{"formula": "Al3Ga5N8", "sg": "P3m1", "xc": "PET-MAD-S 1.6 (machine-learned potential)", "E_f [eV per atom]": -1.04}
{"formula": "zinc-blende ZnS", "sg": "F-43m", "case": "at 2 GPa", "xc": "GW (G₀W₀@PBE)", "calculated lowest direct band-gap energy E_dir [eV]": 3.234, "measured": "ZnS (zinc blende, F-43m) at ambient pressure: band gap = 3.68 eV (direct, bulk)"}
{"formula": "MnAg4SeO6", "sg": "C2/c", "xc": "PBE+U", "largest local magnetic moment (spin contribution) [Bohr magnetons]": 3.860}
{"formula": "Pb4GeSeTe4", "sg": "R3m", "case": "+1.6% biaxial strain in the (0001) plane", "xc": "PBEsol", "lattice parameter a [Å]": 4.490, "unit-cell parameter c [Å]": 53.76, "density ρ [g/cm3]": 7.913, "mean distance to the closest neighbouring atom [Å]": 3.095, "smallest first-neighbour distance of selenium [Å]": 2.972, "longest Se–neighbour distance in the first coordination sphere [Å]": 3.026}
{"formula": "PdLi2H4", "sg": "I4/mmm", "xc": "PBEsol", "incompressibility [GPa]": 33}
{"formula": "Zr2Hf3N5", "sg": "Immm", "case": "+2% biaxial strain in the (100) plane", "xc": "PET-OMAD-S (machine-learned potential)", "V/N [Å³/atom]": 11.8}
{"formula": "VC", "sg": "P-6m2", "case": "+2% biaxial strain in the (0001) plane, other dimensions held", "xc": "PBEsol", "net spin moment [Bohr magnetons per atom]": 0.30}
{"formula": "Nb4Pb3Ba3S16", "sg": "C2/m", "xc": "PBE", "remark": "doubtful: it includes the strain energy of another functional's geometry", "E_f [eV per atom]": -1.04}
{"formula": "GaAgOSe", "sg": "R3m", "case": "on the lattice of AgGaOS", "xc": "revTPSS", "calculated bandgap energy [eV]": 0.00}
{"formula": "CuI (copper(I) iodide)", "case": "atomically thin sheet", "xc": "LDA", "electron affinity χ [eV]": 2.11}
{"formula": "Mg4PTe2Br", "sg": "Pmm2", "xc": "PET-MAD-S 1.6 (machine-learned potential)", "incompressibility [GPa]": 30}
{"formula": "MgCu2", "sg": "Fd-3m", "xc": "PBEsol", "density of states N(E) averaged over approximately E_F ± 0.2 eV [states/eV per atom]": 0.408, "melting temperature [K]": 1169, "measured": "melting point = 1092 K (thermal analysis)"}
{"formula": "Ag5In3Se4", "sg": "Cm", "xc": "MACE-MPA-0 (machine-learned potential)", "V/N [Å³/atom]": 25.7}
{"formula": "Ni5Au8Ag2", "sg": "Pnnm", "xc": "PBE", "calculated gap between occupied and unoccupied bands at the sampled k-points (may overestimate the band gap, reported as 0 below 0.1 eV) [eV]": 0.00}
{"formula": "GaInSeTe", "sg": "P-6m2", "xc": "PET-MAD-S 1.6+D3(BJ) (machine-learned potential)", "incompressibility [GPa]": 27}
{"formula": "PbScPBr2", "sg": "P-6m2", "case": "at 3 GPa", "xc": "rVV10", "V/N [Å³/atom]": 32.1}